formula  symmetry  method  result
Bi4MnSe7  C2/m  r2SCAN+rVV10  formation energy -0.51 eV/atom
monoclinic AgBS₂  P2₁  DFT-r2SCAN  electrons per atom (filled shells, Ag 4d) 9.8; band centre from the valence band top (filled shells, Ag 4d) -3.16 eV; electrons per atom (filled shells, B 2p) 2.2; electrons per atom (filled shells, S 3p) 4.5; band centre from the valence band top (filled shells, S 3p) -3.45 eV
monoclinic P₃TeO₉  Cc  DFT-r2SCAN  effective density of valence states at 300 K 1.6e+21 per cm³; distance to the next valence band of its spin 0.00 eV; distance to the valence top of the other spin 1.56 eV
rhombohedral Fe₅Al₂  R3̄m  DFT-r2SCAN  magnetic moment 1.73 μB/atom
orthorhombic Rb₂AuTaSe₄  Fddd  r2SCAN+rVV10  volume 31.2 Å³/atom
monoclinic Zr₄Nb₂Au₃C₃  C2/c  DFT-r2SCAN  formation energy -0.69 eV/atom
TaNbSe3  Ama2  r2SCAN+rVV10  formation energy -0.88 eV/atom
monoclinic RbZnInO₃  P2₁/m  DFT-r2SCAN  electron mass (along b) 0.31 m_e; electron mass (at 18° from the normal to the ab plane) 0.36 m_e; electron mass (at 18° from a) 0.45 m_e
cubic NaIn₃F₆  Fm3̄m  DFT-r2SCAN  formation energy -2.43 eV/atom
monoclinic Ac₂CuUS₆  C2/m  r2SCAN shifted to the HSE06 gap  calculated onset above band gap 0.07 eV; onset of direct absorption at 10 per μm 1.91 eV; direct absorption at 589 nm 36 per μm; efficiency of an ideal solar cell 0.5 μm thick by direct absorption 25.4 %
tetragonal Ag₂CuTaTe₄  P4̄2m  DFT-r2SCAN  r2SCAN gap without the coupling 1.30 eV
tetragonal Cr₅As₄  I4/m  DFT-r2SCAN  magnetic moment 0.00 μB/atom